Computed values

cubic LaAlO3 in Pm-3m, +2% uniaxial strain along [110], other dimensions held by PET-OMAD-S (machine-learned potential) (remark: without LO-TO splitting) -> highest Γ-point phonon frequency 647 1/cm
Bi3Sb in R3m, no. 160, (0001) plane strained biaxially by +1% by DFT-PBEsol (remark: without LO-TO splitting) -> highest Γ-point phonon frequency 126 1/cm